Relaxed structures from a DFT study of O on As's site at the Al core of the 30° Shockley partial in AlAs (F-43m)

They can include metastable forms and reference structures, such as a clean host or a free molecule. Learned potentials proposed many of the starting structures, and made any amorphous part.

The defect in the dipole's cell (Al288As287O, charge -1), relaxed in r2SCAN:
576
Lattice="21.4726 -19.6914 0.9582 20.3661 19.6914 -0.876 0 0 16.0645" pbc="T T T"
As 12.519 9.419 -0.357
Al 28.78 10.278 -0.311
As 17.213 6.136 -0.202
As 24.194 6.139 -0.183
Al 19.537 6.951 -0.172
Al 26.507 6.959 -0.243
As 19.52 9.411 -0.174
As 26.478 9.417 -0.233
Al 14.862 10.207 -0.228
Al 21.842 10.234 -0.174
As 14.907 12.666 -0.17
Al 24.173 13.522 -0.164
As 21.852 12.694 -0.13
Al 17.23 13.504 -0.123
As 24.21 15.98 -0.082
Al 15.077 0.404 0.03
As 17.27 15.964 -0.038
Al 19.607 16.803 -0.021
As 12.777 -0.418 0.097
Al 12.932 -2.866 0.264
As 29.359 -6.956 0.387
As 31.744 -3.634 0.398
Al 10.694 -6.104 0.474
Al 31.697 -6.115 0.537
As 10.63 -3.645 0.48
As 8.401 -6.971 0.605
Al 6.17 -2.876 0.731
Al 34.082 -2.852 0.894
As 6.355 -0.418 0.866
Al 4.061 0.414 0.957
As 41.239 -0.425 1.084
Al 38.946 0.408 1.139
As 34.212 -0.403 1.248
As 4.251 2.877 1.214
Al 6.61 3.674 1.281
As 6.659 6.145 1.376
Al 34.547 3.739 1.466
As 34.592 6.188 1.507
As 32.239 3.015 1.617
Al 9.005 6.923 1.554
Al 29.959 7.017 1.643
Al 11.352 10.245 1.636
As 11.398 2.796 1.666
As 13.695 6.124 1.719
As 27.676 6.121 1.743
As 29.942 9.462 1.672
Al 13.724 3.649 1.786
Al 27.741 3.652 1.771
As 20.708 6.136 1.84
Al 16.029 6.935 1.799
Al 23.025 6.956 1.824
As 16.027 9.398 1.792
As 22.999 9.413 1.828
Al 18.354 10.224 1.835
Al 25.316 10.237 1.784
As 25.311 12.691 1.832
As 30.095 -0.44 1.872
As 18.454 2.862 1.881
As 25.431 2.851 1.86
Al 20.768 3.678 1.887
As 18.377 12.686 1.886
Al 20.701 13.514 1.892
As 16.291 -0.414 2.037
As 23.27 -0.425 2.002
Al 18.589 0.405 2.009
Al 25.574 0.395 1.953
As 20.744 15.975 1.979
Al 23.075 16.813 1.95
Al 23.425 -2.878 2.138
Al 11.584 0.35 2.128
As 18.748 -16.822 2.212
Al 21.07 -15.992 2.178
Al 21.146 -6.149 2.24
As 21.104 -3.692 2.153
As 28.113 -3.7 2.241
Al 16.41 -2.869 2.18
As 21.144 -13.53 2.252
Al 16.532 -12.692 2.306
Al 23.47 -12.711 2.262
As 16.539 -10.237 2.328
As 23.496 -10.248 2.285
Al 18.852 -9.422 2.283
Al 25.825 -9.44 2.329
As 18.832 -6.964 2.259
As 25.821 -6.976 2.293
Al 14.174 -6.149 2.33
As 14.115 -3.698 2.263
Al 30.421 -2.83 2.282
Al 32.216 0.665 2.285
Al 11.891 -9.416 2.439
As 11.866 -6.966 2.45
Al 28.148 -6.16 2.364
As 30.5 -10.282 2.477
As 32.856 -6.966 2.569
Al 7.256 -6.166 2.64
Al 9.557 -2.844 2.602
As 7.264 -3.726 2.724
Al 35.2 -6.177 2.772
As 35.26 -3.718 2.878
Al 37.608 -2.892 2.946
Al 7.483 0.403 2.936
As 2.867 -0.412 2.954
Al 0.569 0.413 3.022
As 37.811 -0.438 3.135
As 9.643 -0.522 3.242
Al 35.518 0.37 3.227
As 7.764 2.856 3.305
As 35.662 2.85 3.441
Al 33.437 7.008 3.526
Al 10.15 3.573 3.606
As 10.172 6.071 3.596
As 31.107 6.264 3.65
Al 31.146 3.834 3.652
Al 12.5 6.925 3.707
As 12.514 9.409 3.67
Al 28.784 10.253 3.7
As 14.946 2.852 3.827
As 28.891 2.865 3.789
As 17.213 6.132 3.82
As 24.196 6.135 3.823
Al 19.537 6.949 3.846
Al 26.507 6.958 3.753
As 19.517 9.409 3.846
As 26.477 9.411 3.774
Al 14.849 10.22 3.788
Al 21.84 10.231 3.844
As 14.875 12.688 3.833
Al 28.985 0.393 3.899
As 21.949 2.856 3.896
Al 17.267 3.672 3.875
Al 24.254 3.678 3.859
As 21.846 12.69 3.892
Al 17.21 13.506 3.895
Al 24.166 13.516 3.858
As 24.191 15.975 3.948
As 19.788 -0.419 4.016
As 26.689 -0.419 4.003
Al 22.084 0.401 3.992
As 17.259 15.967 4.001
Al 19.595 16.804 4.005
Al 19.907 -2.873 4.144
As 12.891 -0.44 4.131
Al 15.161 0.393 4.063
As 22.219 -16.814 4.178
Al 17.6 -15.997 4.236
Al 24.559 -15.994 4.186
As 17.604 -3.694 4.182
As 24.576 -3.701 4.184
Al 26.887 -2.863 4.196
As 17.672 -13.533 4.301
As 24.63 -13.528 4.27
Al 19.988 -12.71 4.267
Al 26.967 -12.721 4.336
As 20.007 -10.248 4.29
Al 15.378 -9.422 4.343
Al 22.327 -9.431 4.288
As 15.355 -6.972 4.323
As 22.312 -6.971 4.26
Al 24.633 -6.159 4.281
Al 17.662 -6.149 4.264
Al 12.976 -2.891 4.296
As 13.068 -10.241 4.42
As 26.998 -10.249 4.352
As 29.347 -6.953 4.404
As 31.717 -3.597 4.355
Al 29.333 -9.437 4.459
Al 10.735 -6.208 4.511
Al 31.672 -6.089 4.521
As 10.708 -3.779 4.546
As 8.41 -6.997 4.622
Al 6.146 -2.873 4.758
Al 34.086 -2.848 4.865
As 6.266 -0.409 4.923
Al 32.275 0.679 4.868
Al 3.993 0.42 5.005
As 41.229 -0.422 5.1
Al 38.935 0.411 5.171
As 4.233 2.881 5.243
As 34.403 -0.439 5.266
Al 6.594 3.68 5.306
As 6.652 6.149 5.401
Al 34.568 3.759 5.467
As 34.597 6.202 5.518
As 32.277 3.004 5.634
Al 9.001 6.925 5.569
Al 11.343 10.264 5.65
As 11.383 2.765 5.679
As 13.682 6.12 5.746
Al 29.955 7.027 5.676
As 29.945 9.463 5.697
Al 13.719 3.635 5.803
Al 27.699 3.716 5.765
As 27.659 6.165 5.762
Al 16.021 6.933 5.814
Al 23.032 6.948 5.837
As 16.015 9.4 5.805
As 23 9.403 5.842
Al 25.317 10.217 5.799
As 25.304 12.669 5.847
As 30.254 -0.349 5.908
As 18.471 2.859 5.894
As 25.407 2.869 5.875
Al 20.782 3.676 5.901
As 20.716 6.132 5.854
Al 18.345 10.221 5.853
As 18.361 12.684 5.901
Al 20.687 13.51 5.909
As 23.224 -0.422 6.027
Al 18.65 0.406 6.028
Al 25.508 0.416 5.979
As 20.713 15.97 6.01
Al 23.044 16.809 5.976
As 16.375 -0.426 6.054
Al 11.594 0.314 6.103
As 18.742 -16.818 6.232
Al 21.066 -15.99 6.197
As 21.064 -3.697 6.173
As 28.102 -3.667 6.246
Al 16.456 -2.882 6.198
Al 23.365 -2.874 6.156
Al 30.417 -2.775 6.232
As 21.142 -13.527 6.269
Al 16.539 -12.687 6.322
Al 23.469 -12.708 6.279
As 16.539 -10.235 6.346
As 23.495 -10.243 6.302
Al 18.851 -9.421 6.301
Al 25.824 -9.435 6.349
As 18.828 -6.966 6.278
As 25.818 -6.966 6.31
Al 14.202 -6.177 6.347
Al 21.141 -6.152 6.26
As 14.168 -3.727 6.278
Al 28.14 -6.138 6.373
As 30.496 -10.28 6.492
Al 11.915 -9.48 6.458
As 11.916 -7.053 6.468
As 32.831 -6.941 6.575
Al 9.56 -3.024 6.609
Al 7.249 -6.203 6.65
As 7.236 -3.762 6.737
Al 35.178 -6.164 6.788
As 35.205 -3.7 6.906
Al 37.564 -2.882 6.971
As 2.813 -0.416 6.987
Al 0.534 0.418 7.045
Al 7.342 0.409 7.002
As 9.532 -0.623 7.225
As 37.761 -0.423 7.172
Al 35.477 0.446 7.289
As 7.771 2.845 7.324
As 35.658 2.9 7.471
Al 10.167 3.578 7.627
Al 31.12 3.779 7.636
As 10.171 6.08 7.613
Al 33.443 6.983 7.556
As 31.116 6.22 7.659
Al 12.493 6.959 7.728
As 12.491 9.462 7.707
Al 28.78 10.247 7.722
Al 28.968 0.515 7.8
As 14.964 2.851 7.833
As 28.836 2.941 7.784
As 17.219 6.135 7.829
As 24.194 6.136 7.848
Al 26.505 6.952 7.792
As 26.475 9.405 7.8
Al 14.843 10.225 7.802
As 14.866 12.69 7.839
As 21.954 2.858 7.923
Al 17.281 3.675 7.883
Al 24.258 3.683 7.891
Al 19.543 6.947 7.858
As 19.52 9.406 7.857
Al 21.842 10.225 7.857
As 21.842 12.683 7.903
Al 17.197 13.509 7.911
Al 24.162 13.506 7.87
As 26.698 -0.391 7.985
Al 15.211 0.397 8.037
Al 22.084 0.404 8.037
As 17.196 15.969 8.037
As 24.18 15.963 7.955
Al 19.552 16.802 8.034
As 12.96 -0.462 8.06
As 19.795 -0.419 8.061
As 22.209 -16.811 8.201
Al 24.548 -15.984 8.212
As 17.616 -3.698 8.219
As 24.528 -3.698 8.191
Al 19.915 -2.874 8.184
Al 26.811 -2.841 8.159
Al 17.606 -15.986 8.26
As 17.673 -13.523 8.322
As 24.625 -13.52 8.29
Al 19.989 -12.703 8.286
As 20.008 -10.242 8.31
Al 22.329 -9.427 8.308
As 22.316 -6.966 8.282
Al 17.667 -6.153 8.29
Al 24.639 -6.157 8.304
As 31.695 -3.602 8.349
Al 13.014 -2.918 8.288
Al 26.967 -12.723 8.364
As 26.996 -10.249 8.374
Al 15.379 -9.433 8.368
As 15.362 -6.982 8.354
As 29.334 -6.952 8.412
As 13.074 -10.267 8.46
Al 29.329 -9.436 8.473
Al 10.759 -6.304 8.497
Al 31.649 -6.092 8.546
As 10.78 -3.899 8.502
As 8.41 -7.007 8.637
Al 6.124 -2.881 8.771
Al 34.036 -2.801 8.903
As 6.176 -0.418 8.978
Al 3.928 0.433 9.029
As 41.212 -0.426 9.122
As 34.227 -0.374 9.245
Al 38.93 0.408 9.181
As 4.234 2.888 9.26
Al 6.612 3.658 9.342
As 6.663 6.14 9.424
Al 34.553 3.742 9.521
As 32.233 3.046 9.641
As 34.594 6.19 9.559
Al 9.007 6.938 9.592
Al 30.013 -2.621 9.704
As 11.439 2.806 9.69
As 13.706 6.14 9.743
Al 29.959 7.013 9.685
As 29.946 9.452 9.711
Al 11.323 10.344 9.7
As 9.601 -0.631 9.808
As 30.056 -0.269 9.85
Al 13.757 3.668 9.807
Al 27.721 3.685 9.846
As 27.668 6.142 9.798
Al 16.038 6.947 9.825
As 16.025 9.411 9.814
Al 25.318 10.227 9.818
As 18.466 2.862 9.912
As 25.419 2.865 9.908
Al 20.778 3.678 9.921
As 20.715 6.135 9.872
Al 23.03 6.953 9.859
As 23.002 9.408 9.86
Al 18.354 10.224 9.863
As 18.364 12.684 9.909
As 25.313 12.68 9.859
Al 20.689 13.507 9.921
Al 11.802 0.372 10.035
Al 25.549 0.414 10.008
As 20.72 15.965 10.009
Al 23.044 16.806 9.981
As 16.342 -0.42 10.08
As 23.255 -0.419 10.059
Al 18.626 0.407 10.055
Al 21.058 -15.985 10.22
As 21.088 -3.691 10.212
As 27.961 -3.701 10.236
Al 16.449 -2.876 10.22
Al 23.398 -2.869 10.212
As 18.736 -16.822 10.255
As 21.141 -13.523 10.288
Al 16.534 -12.691 10.348
Al 23.469 -12.701 10.301
As 23.5 -10.238 10.322
Al 18.851 -9.421 10.324
As 18.831 -6.964 10.304
As 25.834 -6.962 10.337
Al 21.145 -6.149 10.284
As 14.163 -3.719 10.304
Al 32.255 0.704 10.29
As 16.538 -10.237 10.373
Al 25.831 -9.428 10.373
Al 14.197 -6.172 10.367
Al 28.171 -6.161 10.408
As 30.501 -10.253 10.511
Al 11.913 -9.476 10.487
As 11.911 -7.046 10.504
Al 9.596 -3.02 10.458
As 32.791 -6.803 10.665
Al 7.258 -6.183 10.663
As 7.265 -3.738 10.735
Al 35.173 -6.16 10.788
Al 7.553 0.336 10.94
As 35.075 -3.709 10.966
Al 37.499 -2.889 11.026
As 2.771 -0.42 11.005
Al 0.504 0.425 11.07
As 37.783 -0.444 11.179
Al 35.47 0.299 11.298
As 7.831 2.794 11.333
As 35.638 2.799 11.496
Al 10.2 3.578 11.646
As 10.185 6.078 11.62
Al 33.436 7.01 11.583
Al 31.147 3.831 11.695
As 31.106 6.261 11.693
Al 12.508 6.945 11.726
As 12.517 9.434 11.685
Al 28.785 10.255 11.734
As 28.899 2.844 11.839
As 17.22 6.138 11.845
Al 26.506 6.961 11.811
As 26.478 9.414 11.817
Al 14.856 10.234 11.812
As 14.959 2.862 11.851
As 21.947 2.86 11.941
Al 17.277 3.678 11.902
Al 24.252 3.682 11.913
As 24.195 6.138 11.866
Al 19.543 6.95 11.875
As 19.522 9.409 11.872
Al 21.843 10.23 11.873
As 14.87 12.7 11.85
As 21.849 12.687 11.915
Al 17.207 13.501 11.923
Al 24.168 13.515 11.881
As 26.692 -0.414 12.048
Al 28.991 0.363 11.973
As 17.244 15.961 12.021
As 24.197 15.971 11.956
Al 19.585 16.806 12.032
As 12.876 -0.434 12.112
As 19.78 -0.415 12.083
Al 15.15 0.405 12.057
Al 22.078 0.405 12.056
As 22.214 -16.804 12.215
Al 24.556 -15.971 12.228
As 17.604 -3.689 12.244
As 24.602 -3.694 12.24
Al 19.907 -2.87 12.207
Al 17.577 -16.018 12.279
As 17.664 -13.548 12.34
As 24.643 -13.501 12.306
Al 19.981 -12.714 12.304
As 20.007 -10.25 12.328
Al 22.328 -9.429 12.326
As 22.32 -6.966 12.299
Al 24.643 -6.154 12.328
Al 17.659 -6.145 12.311
Al 12.979 -2.891 12.294
Al 26.917 -2.845 12.292
Al 26.99 -12.692 12.378
As 27.045 -10.202 12.389
Al 15.375 -9.418 12.39
As 15.352 -6.966 12.38
As 13.067 -10.239 12.495
Al 29.389 -9.346 12.495
As 29.471 -6.808 12.452
Al 10.736 -6.205 12.499
As 10.716 -3.774 12.487
As 8.413 -6.994 12.648
Al 31.81 -5.769 12.725
Al 6.146 -2.865 12.777
As 6.232 -0.404 12.904
Al 32.282 0.664 12.882
Al 33.821 -3.098 13.044
Al 3.969 0.426 12.993
O 32.048 -3.895 13.104
As 41.203 -0.422 13.156
Al 38.906 0.402 13.222
As 34.312 -0.615 13.3
As 4.249 2.882 13.261
Al 6.631 3.64 13.334
As 6.669 6.126 13.423
Al 34.562 3.746 13.511
As 34.595 6.192 13.564
Al 9.008 6.93 13.595
As 11.432 2.812 13.715
As 32.275 2.981 13.67
Al 29.955 7.031 13.718
As 29.941 9.472 13.736
Al 11.353 10.258 13.673
As 9.453 -0.55 13.775
Al 13.744 3.669 13.828
Al 27.725 3.68 13.83
As 13.704 6.141 13.758
As 27.669 6.142 13.808
Al 16.036 6.948 13.839
As 16.028 9.411 13.827
Al 25.317 10.232 13.835
As 30.354 -0.551 13.865
As 18.458 2.863 13.931
As 25.419 2.863 13.92
Al 20.772 3.678 13.941
As 20.711 6.135 13.89
Al 23.028 6.954 13.876
As 23.001 9.41 13.877
Al 18.358 10.225 13.88
As 18.376 12.686 13.923
As 25.31 12.685 13.875
Al 20.701 13.513 13.934
Al 25.531 0.408 14.042
As 20.745 15.973 14.018
Al 23.076 16.812 13.991
As 16.287 -0.409 14.105
As 23.241 -0.425 14.075
Al 11.632 0.357 14.084
Al 18.59 0.407 14.073
Al 21.06 -15.989 14.233
As 21.09 -3.692 14.223
As 28.301 -3.677 14.237
Al 30.778 -3.018 14.215
Al 16.417 -2.865 14.239
Al 23.404 -2.877 14.223
As 18.737 -16.827 14.268
As 21.143 -13.527 14.303
Al 23.471 -12.703 14.314
As 23.507 -10.238 14.333
Al 18.85 -9.421 14.338
As 18.83 -6.964 14.317
As 25.843 -6.959 14.343
Al 21.144 -6.149 14.298
As 14.12 -3.689 14.326
Al 16.534 -12.69 14.359
As 16.538 -10.236 14.386
Al 25.838 -9.424 14.38
Al 14.174 -6.142 14.387
Al 28.169 -6.132 14.412
As 30.505 -10.267 14.52
Al 11.892 -9.413 14.509
As 11.868 -6.963 14.528
Al 9.541 -2.852 14.473
As 32.878 -6.944 14.63
Al 7.253 -6.172 14.674
As 7.261 -3.735 14.745
Al 35.224 -6.194 14.856
Al 7.545 0.375 14.91
As 35.232 -3.743 14.959
Al 37.578 -2.885 14.992
As 2.855 -0.415 15.014
Al 0.566 0.415 15.078
As 37.722 -0.428 15.212
Al 35.401 0.38 15.315
As 7.807 2.826 15.358
As 35.645 2.849 15.496
As 10.179 6.086 15.637
Al 33.43 7.001 15.586
Al 10.179 3.59 15.654
Al 31.122 3.752 15.68
As 31.115 6.202 15.691
Al 12.508 6.935 15.748
Al 29.083 0.333 15.847
As 28.882 2.805 15.806
As 14.943 2.862 15.872
Al 17.265 3.675 15.921
Al 24.257 3.683 15.924
As 26.758 -0.433 16.012
As 21.949 2.86 15.956
As 19.772 -0.417 16.087
Al 22.071 0.404 16.066
As 22.222 -16.813 16.224
Al 24.562 -15.991 16.233
As 17.594 -3.689 16.249
As 24.651 -3.692 16.217
Al 19.901 -2.872 16.213
Al 26.998 -2.875 16.217
Al 17.59 -16.005 16.29
As 24.633 -13.526 16.318
Al 19.986 -12.71 16.318
As 20.013 -10.247 16.339
Al 22.334 -9.427 16.337
As 22.326 -6.965 16.308
Al 24.65 -6.151 16.331
Al 17.653 -6.145 16.32
As 17.669 -13.539 16.352
Al 26.974 -12.726 16.379
As 27.005 -10.252 16.398
Al 15.369 -9.419 16.399
As 15.344 -6.966 16.384
As 13.058 -10.239 16.49
Al 29.338 -9.435 16.509
